formula & symmetry & system & method & remark & result \\
\hline
(010)-oriented CuSc₃ surface & Pnma, no. 62 & 4.3 Å film & r2SCAN & - & mean nearest-neighbour (NN) spacing 2.549 Å; film thickness (nucleus to nucleus) 3.189 Å; shortest interatomic distance 2.527 Å \\
(112̄0)-oriented Co₃Fe₃Ni surface & R3m, no. 160 & 3.7 Å film & PBEsol & - & mean nearest-neighbour (NN) spacing 2.315 Å; film thickness (nucleus to nucleus) 2.473 Å; shortest interatomic distance 2.193 Å \\
KPtO6I & P312 & (11-20) surface, 7.8 Å film & HSE06 & - & mean nearest-neighbour (NN) spacing 1.932 Å; film thickness (nucleus to nucleus) 7.747 Å; shortest interatomic distance 1.753 Å \\
(110)-oriented Bi₂F₂OS surface & Pmc2₁, no. 26 & 6.9 Å film & PBEsol & - & mean nearest-neighbour (NN) spacing 2.331 Å; film thickness (nucleus to nucleus) 5.612 Å; shortest interatomic distance 2.175 Å \\
LaYIrGa & Amm2 & (010) surface, 4.2 Å film & r2SCAN & - & mean nearest-neighbour (NN) spacing 2.632 Å; film thickness (nucleus to nucleus) 3.161 Å; shortest interatomic distance 2.521 Å \\
Pt₃S₃Se₇V₂ & Cm, no. 8 & ultrathin sheet, 2 layers & r2SCAN+D3(BJ) & - & mean nearest-neighbour (NN) spacing 2.408 Å; thickness d from the bottommost to the topmost atom 9.230 Å; mean layer spacing 5.780 Å \\
(101)-oriented ordered Ta₀.₁Nb₀.₉ surface & P4/mmm, no. 123 & 12.8 Å film & r2SCAN & - & mean nearest-neighbour (NN) spacing 2.759 Å; film thickness (nucleus to nucleus) 11.84 Å; shortest interatomic distance 2.671 Å \\
(112̄0)-oriented GaGeMg₄Pt₂ surface & P6̄m2, no. 187 & 4.4 Å film & r2SCAN & - & mean nearest-neighbour (NN) spacing 2.603 Å; film thickness (nucleus to nucleus) 2.568 Å; shortest interatomic distance 2.422 Å \\
SbVO4 & P21/c & (001) surface, 5.2 Å film & PBEsol & not the ground state & mean nearest-neighbour (NN) spacing 1.807 Å; film thickness (nucleus to nucleus) 3.964 Å; shortest interatomic distance 1.666 Å \\
(101̄0)-oriented AlLaPt₄Zn₂ surface & R3̄m, no. 166 & 4.9 Å film & r2SCAN & - & mean nearest-neighbour (NN) spacing 2.545 Å; film thickness (nucleus to nucleus) 4.363 Å; shortest interatomic distance 2.421 Å \\
(110)-oriented AuCu₂Rh surface & P4/mmm, no. 123 & 7.8 Å film & r2SCAN & - & mean nearest-neighbour (NN) spacing 2.567 Å; film thickness (nucleus to nucleus) 6.104 Å; shortest interatomic distance 2.522 Å \\
(112̄0)-oriented NiRhRu₄ surface & P3m1, no. 156 & 6.7 Å film & r2SCAN & - & mean nearest-neighbour (NN) spacing 2.508 Å; film thickness (nucleus to nucleus) 5.254 Å; shortest interatomic distance 2.356 Å \\
(100)-oriented In₂SnSrZn surface & I4mm, no. 107 & 9.5 Å film & r2SCAN & - & mean nearest-neighbour (NN) spacing 2.902 Å; film thickness (nucleus to nucleus) 7.615 Å; shortest interatomic distance 2.674 Å \\
(110)-oriented CoFe₂Pd₃ surface & P4/mmm, no. 123 & 11.2 Å film & r2SCAN & - & mean nearest-neighbour (NN) spacing 2.604 Å; film thickness (nucleus to nucleus) 9.624 Å; shortest interatomic distance 2.559 Å \\
orthorhombic ZnGeN2 & Pna21 & (010) surface, 16.0 Å film & PBEsol & - & mean nearest-neighbour (NN) spacing 1.886 Å; film thickness (nucleus to nucleus) 14.82 Å; shortest interatomic distance 1.778 Å \\
(112̄0)-oriented ordered Mg₀.₂Cd₀.₈S surface & R3m, no. 160 & 8.2 Å film & HSE06 & - & mean nearest-neighbour (NN) spacing 2.459 Å; film thickness (nucleus to nucleus) 6.592 Å; shortest interatomic distance 2.371 Å \\